According to HSE12, YbAsO4 [I41/amd] (+3% uniaxial strain along [001], other dimensions held) (remark: 4f levels left out) has a calculated lowest direct band-gap energy E_dir of 6.270 eV. According to HSEsol, AgCd2InSe4 [Cm] (on the lattice of AgCd2GaSe4) has a calculated lowest direct band-gap energy E_dir of 0.681 eV.